PBEsol on HSE06 geometries predicts that Na on Mg's site next to Na on Mg's site in MgO (Fm-3m) (charge -1, spin 1/2, about C2v symmetry, nucleus: Mg with 6 O at 2.07 to 2.19 Å, 2.19 Å from the atom with the most spin, mean of 2 alike) (remark: HSE06, which gave the structure, may spread the hole too far; the isotropic part lacks core polarization) has an isotropic hyperfine constant a(²⁵Mg) of 1.52 MHz and an anisotropic ²⁵Mg hyperfine coupling constant b (A∥ = a + 2b) of -0.12 MHz.